Task: estimate the r2SCAN+rVV10 and r2SCAN result for rhombohedral CdGaSbTe (R3m).
Answer: elastic modulus c11 80.4 GPa, elastic modulus c12 30.6 GPa, elastic modulus c13 28.8 GPa, elastic modulus c33 96.6 GPa, elastic modulus c44 19.1 GPa and elastic modulus c14 -6.6 GPa

Q: What does DFT (r2SCAN) give for tetragonal K5La4Si4O16F (I-4)?
A: The elastic modulus c16 is -10.4 GPa.

Q: What does DFT (r2SCAN) give for trigonal Ba3Si6O9N4 (P3)?
A: The elastic modulus c11 is 209 GPa, the elastic modulus c12 is 62.0 GPa, the elastic modulus c13 is 51.0 GPa, the elastic modulus c33 is 124 GPa, the elastic modulus c44 is 51.4 GPa and the elastic modulus c14 is 8.3 GPa.

Task: estimate the DFT (r2SCAN) result for monoclinic Sr2Al2GeO7 (P21).
Answer: elastic modulus c44 67.3 GPa, elastic modulus c55 43.5 GPa, elastic modulus c66 41.1 GPa, elastic modulus c15 0.6 GPa, elastic modulus c25 -0.6 GPa and elastic modulus c35 -0.8 GPa

Q: What does r2SCAN+U and HSE06 give for ordered inverse spinel Mg2MnO4?
A: The elastic modulus c11 is 292 GPa, the elastic modulus c12 is 80.5 GPa, the elastic modulus c13 is 133 GPa, the elastic modulus c33 is 221 GPa, the elastic modulus c44 is 108 GPa and the elastic modulus c66 is 56.4 GPa.

Q: What does DFT (r2SCAN) give for monoclinic Fe2AsP3 (Pm)?
A: The elastic modulus c44 is 106 GPa, the elastic modulus c55 is 196 GPa, the elastic modulus c66 is 194 GPa, the elastic modulus c15 is -2.3 GPa, the elastic modulus c25 is -1.8 GPa and the elastic modulus c35 is -7.8 GPa.

Q: What does DFT (r2SCAN) give for SnNbO4 (Cm)?
A: The elastic modulus c44 is 36.5 GPa, the elastic modulus c55 is 65.8 GPa, the elastic modulus c66 is 57.6 GPa, the elastic modulus c15 is -8.3 GPa, the elastic modulus c25 is -10.9 GPa and the elastic modulus c35 is -10.4 GPa.

Task: estimate the DFT (r2SCAN) result for monoclinic CuGa5S8 (copper gallium sulfide) (C2).
Answer: elastic modulus c46 0.3 GPa

Q: What does DFT (r2SCAN) give for 21R-SiC?
A: The elastic modulus c11 is 523 GPa, the elastic modulus c12 is 110 GPa, the elastic modulus c13 is 52.1 GPa, the elastic modulus c33 is 576 GPa, the elastic modulus c44 is 175 GPa and the elastic modulus c14 is 7.9 GPa.

Task: estimate the r2SCAN+U and HSE06 result for monoclinic CaLaFeMoO6 (Pc).
Answer: elastic modulus c46 4.2 GPa

Q: What does DFT (r2SCAN) give for tetragonal Zn2GeSe4 (I-42m)?
A: The elastic modulus c11 is 60.9 GPa, the elastic modulus c12 is 22.3 GPa, the elastic modulus c13 is 35.3 GPa, the elastic modulus c33 is 62.8 GPa, the elastic modulus c44 is 36.3 GPa and the elastic modulus c66 is 27.2 GPa.

Task: estimate the DFT (r2SCAN) result for monoclinic Sr2(SO3)(SO4) (Cm).
Answer: elastic modulus c44 38.4 GPa, elastic modulus c55 29.7 GPa, elastic modulus c66 7.4 GPa, elastic modulus c15 3.7 GPa, elastic modulus c25 14.3 GPa and elastic modulus c35 8.4 GPa

Q: What does r2SCAN+U and HSE06 give for orthorhombic Y3MnO7 (yttrium manganese oxide) (C2221)?
A: The elastic modulus c11 is 242 GPa, the elastic modulus c12 is 91.8 GPa, the elastic modulus c13 is 112 GPa, the elastic modulus c22 is 245 GPa, the elastic modulus c23 is 120 GPa and the elastic modulus c33 is 284 GPa.

Q: What does r2SCAN+rVV10 and r2SCAN give for Hg2CdS3 (Cmc21)?
A: The elastic modulus c11 is 81.6 GPa, the elastic modulus c12 is 55.3 GPa, the elastic modulus c13 is 48.0 GPa, the elastic modulus c22 is 81.6 GPa, the elastic modulus c23 is 48.3 GPa and the elastic modulus c33 is 93.2 GPa.

Task: estimate the r2SCAN+rVV10 and r2SCAN result for MgHgTe2 (Pmn21).
Answer: elastic modulus c11 63.4 GPa, elastic modulus c12 24.3 GPa, elastic modulus c13 36.4 GPa, elastic modulus c22 60.5 GPa, elastic modulus c23 34.9 GPa and elastic modulus c33 50.6 GPa

Q: What does r2SCAN+rVV10 and r2SCAN give for orthorhombic Sr2ZnAs2 (strontium zinc arsenide) (Cmc21)?
A: The elastic modulus c11 is 108 GPa, the elastic modulus c12 is 32.3 GPa, the elastic modulus c13 is 29.9 GPa, the elastic modulus c22 is 73.6 GPa, the elastic modulus c23 is 36.2 GPa and the elastic modulus c33 is 63.2 GPa.

Q: What does DFT (r2SCAN) give for Bi7O5F11 (C2)?
A: The elastic modulus c46 is 0.4 GPa.

Q: What does r2SCAN+rVV10 and r2SCAN give for C12H6N4O2Zn (Pc)?
A: The elastic modulus c11 is 29.4 GPa, the elastic modulus c12 is 24.8 GPa, the elastic modulus c13 is 17.5 GPa, the elastic modulus c22 is 68.7 GPa, the elastic modulus c23 is 26.8 GPa and the elastic modulus c33 is 32.5 GPa.

Task: estimate the r2SCAN+rVV10 and r2SCAN result for orthorhombic GaAl4Sb5 (gallium aluminum antimonide) (Imm2).
Answer: elastic modulus c44 41.5 GPa, elastic modulus c55 41.6 GPa and elastic modulus c66 22.8 GPa

Task: estimate the r2SCAN+U and HSE06 result for TmCrO4 (I4122).
Answer: elastic modulus c11 252 GPa, elastic modulus c12 74.4 GPa, elastic modulus c13 98.0 GPa, elastic modulus c33 338 GPa, elastic modulus c44 55.3 GPa and elastic modulus c66 21.2 GPa

Task: estimate the DFT (r2SCAN) result for trigonal InAl2F9 (indium aluminum fluoride) (P321).
Answer: elastic modulus c11 62.2 GPa, elastic modulus c12 -31.0 GPa, elastic modulus c13 31.4 GPa, elastic modulus c33 173 GPa, elastic modulus c44 69.9 GPa and elastic modulus c14 -27.1 GPa

Task: estimate the r2SCAN+rVV10 and r2SCAN result for monoclinic NiP2Se6 (C2).
Answer: elastic modulus c46 -0.4 GPa

Task: estimate the r2SCAN+U and HSE06 result for VOF (P21).
Answer: elastic modulus c46 -2.9 GPa

Task: estimate the r2SCAN+U and HSE06 result for monoclinic InAlCrF6 (indium aluminum chromium fluoride) (C2).
Answer: elastic modulus c11 68.8 GPa, elastic modulus c12 42.2 GPa, elastic modulus c13 21.6 GPa, elastic modulus c22 74.3 GPa, elastic modulus c23 21.0 GPa and elastic modulus c33 36.6 GPa